Simulation summary

Compound	Space group	Case	Theory	Remark	Result
tetragonal As1 B1 Si2	I-42d	ε_biax = +1% in the (100) plane, all other strains zero	DFT (r2SCAN)	without LO-TO splitting	highest zone-center phonon 735 cm⁻¹
trigonal Al1 Ga3 P2 Sb2	P3m1	ε_[11-20] = +2%, uniaxial	DFT (r2SCAN)	-	lowest optical phonon at the zone centre (negative if imaginary) 42.94 cm⁻¹